First-principles data

BEEF-vdW predicts that intermetallic FeGa3 in P42/mnm has a calculated electronic band gap of 0.49 eV.
vdW-DF-cx gives Ta4AlC3 MAX phase an elastic constant C33 of 430 GPa, an elastic constant C44 of 149 GPa and an elastic constant C66 of 166 GPa.